DFT-r2SCAN run on diamond cubic Si [No. 227], N_{i} migration, path: the lowest for long-range travel, charge -1 (remark: this method missed its lab check) finished: activation volume for migration (positive when the barrier increases with pressure) = -8.3 Å^3, lowest slope of migration energy vs. tensile biaxial strain in the (001) plane among hop orientations = -46 meV/%, maximum ∂Em/∂ε_biax over orientations, (001) plane, tensile strain positive = 282 meV/%, minimum strain derivative of the migration barrier over orientations, uniaxial stress along [110] (tensile strain positive) = -21 meV/%, (∂Em/∂ε)_max over orientations, uniaxial stress along [110], tension positive = 207 meV/%
DFT-PBEsol run on α-quartz SiO2 [P3221], N migration by the vacancy mechanism, path: the lowest for long-range travel along one line, on O's site, paired with a vacancy of O, charge -1 (remark: a rival form or path lies close; not checked against measurements) finished: activation volume for migration (positive when the barrier increases with pressure) = -11.6 Å^3, biaxial strain sensitivity of the activation energy for migration, (001) plane, tension positive = 96 meV/%, minimum strain derivative of the migration barrier over orientations, uniaxial stress along [100] (tensile strain positive) = -7 meV/%, (∂Em/∂ε)_max over orientations, uniaxial stress along [100], tension positive = 132 meV/%
DFT-r2SCAN run on ZrSiO4 [No. 141], C_{i} migration, path: the lowest for long-range travel along one line, charge +4 (remark: a rival form or path lies close; not checked against measurements) finished: activation volume for migration (positive when the barrier increases with pressure) = 0.9 Å^3, biaxial strain sensitivity of the activation energy for migration, (001) plane, tension positive = -9 meV/%, minimum strain derivative of the migration barrier over orientations, uniaxial stress along [100] (tensile strain positive) = -97 meV/%, (∂Em/∂ε)_max over orientations, uniaxial stress along [100], tension positive = 89 meV/%
DFT-PBEsol run on A-type La2O3, In_{i} migration, path: the lowest for long-range travel within one plane, charge +1 (remark: a rival form or path lies close; not checked against measurements) finished: activation volume for migration (positive when the barrier increases with pressure) = 21.4 Å^3, biaxial strain sensitivity of the activation energy for migration, (001) plane, tension positive = 224 meV/%, minimum strain derivative of the migration barrier over orientations, uniaxial stress along [100] (tensile strain positive) = 2 meV/%, (∂Em/∂ε)_max over orientations, uniaxial stress along [100], tension positive = 129 meV/%
DFT-PBEsol run on alpha-Al2O3, Li_{i} migration, path: the lowest for long-range travel within one plane, charge +1 (remark: a rival form or path lies close; not checked against measurements) finished: activation volume for migration (positive when the barrier increases with pressure) = 6.1 Å^3, biaxial strain sensitivity of the activation energy for migration, (001) plane, tension positive = -122 meV/%, minimum strain derivative of the migration barrier over orientations, uniaxial stress along [100] (tensile strain positive) = -75 meV/%, (∂Em/∂ε)_max over orientations, uniaxial stress along [100], tension positive = -17 meV/%
DFT-HSE06 run on cubic diamond (C), Li_{i} migration, path: the lowest for long-range travel, charge +1 (remark: the same calculation in r2SCAN missed its lab check) finished: activation volume for migration (positive when the barrier increases with pressure) = 1.2 Å^3, biaxial strain sensitivity of the activation energy for migration, (001) plane, tension positive = -63 meV/%, minimum strain derivative of the migration barrier over orientations, uniaxial stress along [110] (tensile strain positive) = -94 meV/%, (∂Em/∂ε)_max over orientations, uniaxial stress along [110], tension positive = 32 meV/%
DFT-PBEsol run on ferroelectric orthorhombic HfO2, Sn_{i} migration, path: the lowest for long-range travel along one line, charge 0 (remark: a rival form or path lies close; not checked against measurements) finished: activation volume for migration (positive when the barrier increases with pressure) = -2.5 Å^3, biaxial strain sensitivity of the activation energy for migration, (001) plane, tension positive = 38 meV/%, strain coefficient of the migration energy under uniaxial tension along [100] = -16 meV/%
DFT-PBEsol run on hexagonal GaN, Ta_{i} migration, path: the lowest for long-range travel within one plane, charge +2 (remark: a rival form or path lies close; not checked against measurements) finished: activation volume for migration (positive when the barrier increases with pressure) = 1.8 Å^3
DFT-PBEsol run on bcc W, H_{i} migration, path: the lowest for long-range travel (remark: this method missed its lab check) finished: activation volume for migration (positive when the barrier increases with pressure) = 0.1 Å^3, lowest slope of migration energy vs. tensile biaxial strain in the (110) plane among hop orientations = -51 meV/%, maximum ∂Em/∂ε_biax over orientations, (110) plane, tensile strain positive = 9 meV/%, minimum strain derivative of the migration barrier over orientations, uniaxial stress along [100] (tensile strain positive) = -34 meV/%, (∂Em/∂ε)_max over orientations, uniaxial stress along [100], tension positive = 15 meV/%
DFT-r2SCAN run on MnP-type NiSi [Pnma], Pt migration by the vacancy mechanism, path: the lowest for long-range travel along one line, on Ni's site, paired with a vacancy of Ni (remark: a rival form or path lies close; not checked against measurements) finished: activation volume for migration (positive when the barrier increases with pressure) = 3.1 Å^3, biaxial strain sensitivity of the activation energy for migration, (001) plane, tension positive = -9 meV/%, strain coefficient of the migration energy under uniaxial tension along [100] = 18 meV/%
DFT-PBEsol run on InGaZnO4 [P2/m], N migration by the interstitial mechanism, with its cations ordered, path: the lowest for long-range travel along one line, charge +3 (remark: a rival form or path lies close; not checked against measurements) finished: activation volume for migration (positive when the barrier increases with pressure) = -3.1 Å^3, biaxial strain sensitivity of the activation energy for migration, (001) plane, tension positive = 81 meV/%, strain coefficient of the migration energy under uniaxial tension along [100] = 55 meV/%
RPBE run on bcc Mo, vacancy-assisted diffusion of substitutional Ta on Mo sites, path: the lowest for long-range travel (remark: a rival form or path lies close; the same calculation in PBEsol missed its lab check) finished: activation volume for migration (positive when the barrier increases with pressure) = 0.3 Å^3, lowest slope of migration energy vs. tensile biaxial strain in the (110) plane among hop orientations = -48 meV/%, maximum ∂Em/∂ε_biax over orientations, (110) plane, tensile strain positive = 41 meV/%, minimum strain derivative of the migration barrier over orientations, uniaxial stress along [100] (tensile strain positive) = -3 meV/%, (∂Em/∂ε)_max over orientations, uniaxial stress along [100], tension positive = -1 meV/%
DFT-PBEsol run on Rh [No. 225], vacancy-assisted diffusion of substitutional Ta on Rh sites, path: the lowest for long-range travel (remark: a rival form or path lies close; this method missed its lab check) finished: activation volume for migration (positive when the barrier increases with pressure) = 2.8 Å^3, lowest slope of migration energy vs. tensile biaxial strain in the (111) plane among hop orientations = -98 meV/%, maximum ∂Em/∂ε_biax over orientations, (111) plane, tensile strain positive = -55 meV/%, minimum strain derivative of the migration barrier over orientations, uniaxial stress along [100] (tensile strain positive) = -141 meV/%, (∂Em/∂ε)_max over orientations, uniaxial stress along [100], tension positive = 54 meV/%
DFT-HSE06 run on CuAu-I ordered In0.5Ga0.5As, vacancy-assisted diffusion of substitutional Sb on As sites, an ordered alloy, path: the lowest for long-range travel, charge +1 (remark: a rival form or path lies close; not checked against measurements) finished: activation volume for migration (positive when the barrier increases with pressure) = 2.1 Å^3, biaxial strain sensitivity of the activation energy for migration, (001) plane, tension positive = 60 meV/%, minimum strain derivative of the migration barrier over orientations, for tensile strain under uniaxial stress along [100] of the tetragonal cell = -10 meV/%, highest slope of migration energy versus tensile strain among orientations, uniaxial stress along [100] (tetragonal axes) = 69 meV/%
DFT-r2SCAN run on zinc-blende BAs, F_{i} migration, path: the lowest for long-range travel, charge -1 (remark: a rival form or path lies close; not checked against measurements) finished: activation volume for migration (positive when the barrier increases with pressure) = 3.5 Å^3, lowest slope of migration energy vs. tensile biaxial strain in the (001) plane among hop orientations = -84 meV/%, maximum ∂Em/∂ε_biax over orientations, (001) plane, tensile strain positive = 25 meV/%, minimum strain derivative of the migration barrier over orientations, uniaxial stress along [110] (tensile strain positive) = -151 meV/%, (∂Em/∂ε)_max over orientations, uniaxial stress along [110], tension positive = 69 meV/%
DFT-PBEsol run on wurtzite ZnO [No. 186], C_{i} migration, path: the lowest for long-range travel within one plane, charge +2 (remark: a rival form or path lies close; not checked against measurements) finished: activation volume for migration (positive when the barrier increases with pressure) = -3.2 Å^3, biaxial strain sensitivity of the activation energy for migration, (001) plane, tension positive = 75 meV/%, minimum strain derivative of the migration barrier over orientations, uniaxial stress along [100] (tensile strain positive) = -14 meV/%, (∂Em/∂ε)_max over orientations, uniaxial stress along [100], tension positive = 71 meV/%
DFT-r2SCAN run on θ-TaN [P-6m2], F migration by the vacancy mechanism, path: the lowest for long-range travel within one plane, on N's site, paired with a vacancy of N (remark: a rival form or path lies close; a doubtful electronic state; not checked against measurements) finished: activation volume for migration (positive when the barrier increases with pressure) = 2.9 Å^3, biaxial strain sensitivity of the activation energy for migration, (001) plane, tension positive = -46 meV/%, minimum strain derivative of the migration barrier over orientations, uniaxial stress along [100] (tensile strain positive) = -41 meV/%, (∂Em/∂ε)_max over orientations, uniaxial stress along [100], tension positive = 33 meV/%
DFT-HSE06 run on ZB GaAs, Na_{i} migration, path: the lowest for long-range travel, charge +1 (remark: the same calculation in r2SCAN missed its lab check) finished: activation volume for migration (positive when the barrier increases with pressure) = 5.5 Å^3, biaxial strain sensitivity of the activation energy for migration, (001) plane, tension positive = -28 meV/%, minimum strain derivative of the migration barrier over orientations, uniaxial stress along [110] (tensile strain positive) = -42 meV/%, (∂Em/∂ε)_max over orientations, uniaxial stress along [110], tension positive = 15 meV/%
DFT-PBEsol run on fcc Ir, vacancy-assisted diffusion of substitutional Mn on Ir sites, path: the lowest for long-range travel (remark: a rival form or path lies close; this method missed its lab check) finished: activation volume for migration (positive when the barrier increases with pressure) = 2.1 Å^3, lowest slope of migration energy vs. tensile biaxial strain in the (111) plane among hop orientations = -126 meV/%, maximum ∂Em/∂ε_biax over orientations, (111) plane, tensile strain positive = -53 meV/%, minimum strain derivative of the migration barrier over orientations, uniaxial stress along [100] (tensile strain positive) = -140 meV/%, (∂Em/∂ε)_max over orientations, uniaxial stress along [100], tension positive = 37 meV/%
DFT-HSE06 run on cubic Y2O3, Mg_{i} migration, path: the lowest for long-range travel, charge +2 (remark: a rival form or path lies close; not checked against measurements) finished: activation volume for migration (positive when the barrier increases with pressure) = -0.4 Å^3, lowest slope of migration energy vs. tensile biaxial strain in the (001) plane among hop orientations = -24 meV/%, maximum ∂Em/∂ε_biax over orientations, (001) plane, tensile strain positive = 28 meV/%, minimum strain derivative of the migration barrier over orientations, uniaxial stress along [110] (tensile strain positive) = -53 meV/%, (∂Em/∂ε)_max over orientations, uniaxial stress along [110], tension positive = 68 meV/%
DFT-HSE06 run on bixbyite In2O3, Cu_{i} migration, path: the lowest for long-range travel, charge +2 (remark: a rival form or path lies close; not checked against measurements) finished: activation volume for migration (positive when the barrier increases with pressure) = 5.2 Å^3
RPBE run on hcp Ru [No. 194], vacancy-assisted diffusion of substitutional vanadium on Ru sites, path: the lowest for long-range travel (remark: a rival form or path lies close; the same calculation in PBEsol missed its lab check) finished: activation volume for migration (positive when the barrier increases with pressure) = 2.2 Å^3, biaxial strain sensitivity of the activation energy for migration, (001) plane, tension positive = -63 meV/%, minimum strain derivative of the migration barrier over orientations, uniaxial stress along [100] (tensile strain positive) = -55 meV/%, (∂Em/∂ε)_max over orientations, uniaxial stress along [100], tension positive = 19 meV/%
DFT-PBEsol run on zinc-blende InP, vacancy-assisted diffusion of substitutional Ti on In sites, path: the lowest for long-range travel, charge -2 (remark: the same calculation in r2SCAN missed its lab check) finished: activation volume for migration (positive when the barrier increases with pressure) = 3.0 Å^3, lowest slope of migration energy vs. tensile biaxial strain in the (001) plane among hop orientations = -38 meV/%, maximum ∂Em/∂ε_biax over orientations, (001) plane, tensile strain positive = 43 meV/%, minimum strain derivative of the migration barrier over orientations, uniaxial stress along [110] (tensile strain positive) = -27 meV/%, (∂Em/∂ε)_max over orientations, uniaxial stress along [110], tension positive = 32 meV/%
DFT-PBEsol run on diamond-cubic Ge [Fd-3m], Sn migration by the interstitial mechanism, path: the lowest for long-range travel, charge +2 (remark: a rival form or path lies close; the same calculation in r2SCAN missed its lab check) finished: activation volume for migration (positive when the barrier increases with pressure) = -3.3 Å^3, biaxial strain sensitivity of the activation energy for migration, (001) plane, tension positive = 16 meV/%, minimum strain derivative of the migration barrier over orientations, uniaxial stress along [110] (tensile strain positive) = 7 meV/%, (∂Em/∂ε)_max over orientations, uniaxial stress along [110], tension positive = 8 meV/%